Within r2SCAN-D4//ωB97X-D3(BJ), the gas-phase dissociative electron attachment e⁻ + GaMe2(hfac) → GaMe(hfac) + CH3⁻ (hfac: hexafluoroacetylacetonato) (remark: not checked against measurements) is found to have a minimum energy thermochemically required for the reaction at 0 K of 2.89 eV.
Within rev-vdW-DF2, the reaction MoO2(acac)2* → MoO2(CH3C(O)CC(CH3)O)(acac)* + H* on Mo(110) (acac: acetylacetonate) (remark: this method missed its lab check) is found to have an activation energy from the adsorbed reactant of 0.59 eV and an E$_{TS}$ relative to the gas-phase reactant of -5.41 eV.